SrHfTiIr2 [I-4m2] was studied in r2SCAN, where its electrons per atom (filled shells, Hf 5d) equals 3.1, its band centre from the Fermi level (filled shells, Hf 5d) equals -2.75 eV, its electrons per atom (filled shells, Ti 3d) equals 2.8, its band centre from the Fermi level (filled shells, Ti 3d) equals -2.19 eV, its electrons per atom (filled shells, Ir 5d) equals 8.1 and its band centre from the Fermi level (filled shells, Ir 5d) equals -3.14 eV.

Within r2SCAN, the Cu-Au-Al compound CuAuAl [No. 12] is found to have an electrons per atom (filled shells, Cu 3d) of 9.8, a band centre from the Fermi level (filled shells, Cu 3d) of -3.03 eV, an electrons per atom (filled shells, Au 5d) of 9.6, a band centre from the Fermi level (filled shells, Au 5d) of -5.77 eV, an electrons per atom (filled shells, Al 3p) of 2.3 and a band centre from the Fermi level (filled shells, Al 3p) of -4.12 eV.

Pd3AgSb8 (palladium silver antimonide) [No. 148] was studied in r2SCAN, where its electrons per atom (filled shells, Sb 5p) equals 3.3 and its band centre from the Fermi level (filled shells, Sb 5p) equals -3.10 eV.

Within r2SCAN, CuAuSb4 [P21/c] is found to have an electrons per atom (filled shells, Sb 5p) of 3.3 and a band centre from the Fermi level (filled shells, Sb 5p) of -3.20 eV.

La2MnRh3As4 (lanthanum manganese rhodium arsenide) [No. 115] was studied in r2SCAN, where its electrons per atom (filled shells, La 5d) equals 2.2, its band centre from the Fermi level (filled shells, La 5d) equals -2.82 eV, its electrons per atom (filled shells, La 4f) equals 0.2, its band centre from the Fermi level (filled shells, La 4f) equals -1.86 eV, its electrons per atom (filled shells, Mn 3d) equals 5.5 and its band centre from the Fermi level (filled shells, Mn 3d) equals -3.33 eV.

the La-Cu-In compound La2Cu2In [No. 55] was studied in r2SCAN, where its electrons per atom (filled shells, In 5s) equals 1.2, its band centre from the Fermi level (filled shells, In 5s) equals -5.36 eV, its electrons per atom (filled shells, In 5p) equals 2.2 and its band centre from the Fermi level (filled shells, In 5p) equals -1.55 eV.

Within r²SCAN+rVV10, CsAuBr2 (cesium gold bromide) [No. 166] is found to have an electrons per atom (filled shells, Cs 5p) of 6.0, a band centre from the valence band top (filled shells, Cs 5p) of -7.07 eV, an electrons per atom (filled shells, Au 5d) of 9.7, a band centre from the valence band top (filled shells, Au 5d) of -1.63 eV, an electrons per atom (filled shells, Br 4p) of 5.6 and a band centre from the valence band top (filled shells, Br 4p) of -1.74 eV.

Within r2SCAN, Ni6AlAs (nickel aluminum arsenide) [No. 123] is found to have an electrons per atom (filled shells, As 4p) of 3.7 and a band centre from the Fermi level (filled shells, As 4p) of -5.86 eV.

Within r2SCAN, the Sc-Pd-Au-In compound ScPdAuIn [No. 216] is found to have an electrons per atom (filled shells, Sc 3d) of 1.8, a band centre from the Fermi level (filled shells, Sc 3d) of -2.54 eV, an electrons per atom (filled shells, Pd 4d) of 9.4, a band centre from the Fermi level (filled shells, Pd 4d) of -3.14 eV, an electrons per atom (filled shells, Au 5d) of 9.6 and a band centre from the Fermi level (filled shells, Au 5d) of -5.31 eV.

Within r²SCAN+rVV10, the Cs-Tl-Bi compound Cs2TlBi2 [No. 15] is found to have an electrons per atom (filled shells, Cs 5p) of 6.0, a band centre from the Fermi level (filled shells, Cs 5p) of -9.55 eV, an electrons per atom (filled shells, Tl 6s) of 1.6, a band centre from the Fermi level (filled shells, Tl 6s) of -6.12 eV, an electrons per atom (filled shells, Tl 6p) of 1.7 and an electrons per atom (filled shells, Bi 6s) of 1.8.

Within r2SCAN, Sr2Mn12P7 (strontium manganese phosphide) [No. 174] is found to have an electrons per atom (filled shells, Mn 3d) of 5.7, a band centre from the Fermi level (filled shells, Mn 3d) of -3.09 eV, an electrons per atom (filled shells, P 3p) of 4.2 and a band centre from the Fermi level (filled shells, P 3p) of -4.63 eV.

Y2Ti3Sn4 [Pnma] was studied in r2SCAN, where its electrons per atom (filled shells, Sn 5p) equals 3.1 and its band centre from the Fermi level (filled shells, Sn 5p) equals -2.56 eV.

Sc2AuC (scandium gold carbide) [No. 194] was studied in r2SCAN, where its electrons per atom (filled shells, Sc 3d) equals 1.8, its electrons per atom (filled shells, Au 5d) equals 9.7, its band centre from the Fermi level (filled shells, Au 5d) equals -5.03 eV, its electrons per atom (filled shells, C 2p) equals 3.5 and its band centre from the Fermi level (filled shells, C 2p) equals -2.27 eV.

Within r²SCAN+U, Fe2Ni3O24P6Ti [No. 146] is found to have an electrons per atom (filled shells, Ni 3d) of 8.1, a band centre from the valence band top (filled shells, Ni 3d) of -2.74 eV, an electrons per atom (filled shells, Fe 3d) of 5.6, a band centre from the valence band top (filled shells, Fe 3d) of -6.89 eV, an electrons per atom (filled shells, Ti 3d) of 1.9 and a band centre from the valence band top (filled shells, Ti 3d) of -4.46 eV.

Within r2SCAN, AsO4Pd [No. 15] is found to have an electrons per atom (filled shells, O 2p) of 4.9 and a band centre from the valence band top (filled shells, O 2p) of -3.23 eV.

Within r2SCAN, the Mg-Zr-Ti compound MgZr3Ti2 [No. 123] is found to have an electrons per atom (filled shells, Zr 4d) of 3.3, a band centre from the Fermi level (filled shells, Zr 4d) of -1.38 eV, an electrons per atom (filled shells, Ti 3d) of 2.8 and a band centre from the Fermi level (filled shells, Ti 3d) of -1.24 eV.

Cu5SnGe (copper tin germanide) [No. 123] was studied in r2SCAN, where its electrons per atom (filled shells, Ge 4s) equals 1.5, its band centre from the Fermi level (filled shells, Ge 4s) equals -9.55 eV, its electrons per atom (filled shells, Ge 4p) equals 3.6 and its band centre from the Fermi level (filled shells, Ge 4p) equals -3.92 eV.

Within r2SCAN, CaLaCuGe3 (calcium lanthanum copper germanide) [No. 69] is found to have an electrons per atom (filled shells, Ge 4s) of 1.4, a band centre from the Fermi level (filled shells, Ge 4s) of -9.08 eV, an electrons per atom (filled shells, Ge 4p) of 3.1 and a band centre from the Fermi level (filled shells, Ge 4p) of -3.08 eV.

La6Ag2AuC (lanthanum silver gold carbide) [No. 14] was studied in r2SCAN, where its electrons per atom (filled shells, Au 5d) equals 9.5, its band centre from the Fermi level (filled shells, Au 5d) equals -5.21 eV, its electrons per atom (filled shells, C 2p) equals 3.1 and its band centre from the Fermi level (filled shells, C 2p) equals -1.96 eV.

Within r2SCAN, AgO13Sb5 [No. 63] is found to have an electrons per atom (filled shells, O 2p) of 5.0 and a band centre from the valence band top (filled shells, O 2p) of -3.27 eV.

Sc2ZrZnC (scandium zirconium zinc carbide) [No. 123] was studied in r2SCAN, where its electrons per atom (filled shells, Sc 3d) equals 1.8, its band centre from the Fermi level (filled shells, Sc 3d) equals -1.54 eV, its electrons per atom (filled shells, Zr 4d) equals 3.1, its band centre from the Fermi level (filled shells, Zr 4d) equals -1.60 eV, its electrons per atom (filled shells, Zn 3d) equals 9.9 and its band centre from the Fermi level (filled shells, Zn 3d) equals -6.29 eV.

Within r²SCAN+U, azurite Cu3(CO3)2(OH)2 is found to have an electrons per atom (filled shells, O 2p) of 4.9 and a band centre from the valence band top (filled shells, O 2p) of -3.85 eV.

Within r2SCAN, BBaF2GaO3 [No. 176] is found to have an electrons per atom (filled shells, B 2p) of 1.0, a band centre from the valence band top (filled shells, B 2p) of -3.65 eV, an electrons per atom (filled shells, O 2p) of 5.0, a band centre from the valence band top (filled shells, O 2p) of -2.08 eV, an electrons per atom (filled shells, F 2p) of 5.7 and a band centre from the valence band top (filled shells, F 2p) of -2.34 eV.

CsAgTiTe3 (cesium silver titanium telluride) [No. 11] was studied in r²SCAN+rVV10, where its electrons per atom (filled shells, Cs 5p) equals 6.0, its band centre from the valence band top (filled shells, Cs 5p) equals -9.27 eV, its electrons per atom (filled shells, Ag 4d) equals 9.9, its band centre from the valence band top (filled shells, Ag 4d) equals -4.78 eV, its electrons per atom (filled shells, Ti 3d) equals 2.7 and its band centre from the valence band top (filled shells, Ti 3d) equals -2.36 eV.